When the 2-electron reduction of [GeF2(OH)2(H2O)2] to [GeOF2]²⁻ in water with release of 3 H2O is calculated with r²SCAN-D4/SMD//B3LYP-D4 with no outer waters and a literature proton hydration energy (remark: the same calculation in ωB97M-V/SMD missed its lab check; the method's mean absolute error on like measurements is 0.26 V), the standard redox potential (vs. SHE) is -0.95 V.

We ran PBE0-D3(BJ)/SMD//B3LYP-D4 with 12 explicit outer waters on the aqueous half-reaction [As(C2O4)(OH)4]⁻ + 2 H⁺ + 2 e⁻ ⇌ [As(C2O4)(OH)2]⁻ + 2 H2O (ligand, in any protonation state: oxalate) (remark: the method's mean absolute error on like measurements is 0.19 V) and found that its standard redox potential (vs. SHE) is 0.55 V.

We ran LC-ωPBE-D3(BJ)/SMD//B3LYP-D4 with no outer waters on the reduction half-reaction [TiOCl(H2O)4]⁺ + H⁺ + e⁻ ⇌ [TiCl(OH)(H2O)4]⁺ in aqueous solution (remark: the same calculation in ωB97M-V/SMD missed its lab check; the method's mean absolute error on like measurements is 0.44 V) and found that its standard redox potential (vs. SHE) is 0.36 V.

When the aqueous half-reaction [TiF(OH)4(H2O)]⁻ + H⁺ + e⁻ → [TiF(OH)3(H2O)2]⁻ is calculated with ωB97M-V/SMD//B3LYP-D4 with 12 explicit outer waters (remark: the method's mean absolute error on like measurements is 0.19 V), the standard redox potential (vs. SHE) is -0.31 V.

We ran r²SCAN-D4/SMD//B3LYP-D4 with no outer waters on the aqueous [WF4(OH)(H2O)]/[WF4(H2O)2] couple, [WF4(OH)(H2O)] + H⁺ + e⁻ ⇌ [WF4(H2O)2] (remark: the same calculation in ωB97M-V/SMD missed its lab check; the method's mean absolute error on like measurements is 0.26 V) and found that its standard redox potential (vs. SHE) is -0.61 V.

When the aqueous half-reaction [AsO3(C6H5O2)]²⁻ + 2 H⁺ + 2 e⁻ ⇌ [AsO(C6H4O2)(OH)]²⁻ + H2O (ligand, in any protonation state: catecholate) is calculated with ωB97M-V/C-PCM//B3LYP-D4 with no outer waters (remark: the same calculation in ωB97M-V/SMD missed its lab check), the standard redox potential (vs. SHE) is 0.25 V.

When the single-electron reduction of the [Fe(C3H4N2)(H2O)5]³⁺ complex to [Fe(C3H4N2)(H2O)5]²⁺ in water (ligand, in any protonation state: pyrazole) is calculated with PBE0-D3(BJ)/SMD//B3LYP-D4 with no outer waters and a literature proton hydration energy (remark: the same calculation in ωB97M-V/SMD missed its lab check; the method's mean absolute error on like measurements is 0.38 V), the standard redox potential (vs. SHE) is 1.54 V.